Simulation summary

TaVIr$_{6}$Al$_{4}$ (I4/mmm, #139), +2.4% uniaxial strain parallel to [001] | vdW-DF-C09 | volume: 14.1 Å³/atom
RbIrSe$_{2}$ (R3m, #160) | PBEsol | volume: 23.7 Å³/atom
Sn$_{5}$C$_{3}$Ge$_{2}$ (I-4m2, #119) | HSE06 | volume: 20.3 Å³/atom
Mg$_{4}$ZnS$_{2}$Te$_{3}$ (R3m, #160) | PBE0 | volume: 28.1 Å³/atom
KNaAl$_{2}$Si$_{2}$ (P4mm, #99) | PET-OMat-S (machine-learned potential) | volume: 23.9 Å³/atom
ZrPtSSe$_{3}$ (P3m1, #156), +2.25% biaxial strain parallel to (0001) | rVV10 | volume: 24.1 Å³/atom
HfTiInAl (P4mm) | MS2 | volume: 18.4 Å³/atom
PdCu$_{2}$ (C2/m, #12), +2.4% uniaxial strain parallel to [100] | HSE06 | volume: 13.1 Å³/atom
LaLiSTe (R-3m) | r²SCAN+SOC | volume: 27.9 Å³/atom
Hf$_{2}$Nb$_{2}$CN$_{3}$ (P-3m1, #164) | PBEsol | volume: 11.1 Å³/atom
Nb$_{4}$AsP$_{3}$ (C2, #5), +1.5% biaxial strain parallel to (001) | PET-OMat-S (machine-learned potential) | volume: 17.0 Å³/atom
Ca2H3Br (P-3m1) | PET-OMat-S (machine-learned potential) | volume: 15.3 Å³/atom
VW$_{2}$ (P-3m1, #164) | r2SCAN | volume: 15.0 Å³/atom
HfTi$_{3}$Ta$_{4}$Ge$_{4}$ (I4mm, #107) | r²SCAN+SOC | volume: 17.3 Å³/atom
MgNbCo$_{2}$ (P4/mmm, #123) | AM05 | volume: 13.9 Å³/atom
Ir$_{2}$Rh$_{2}$Cu (Cm, #8), pressure: 5 GPa | r²SCAN+SOC | volume: 13.3 Å³/atom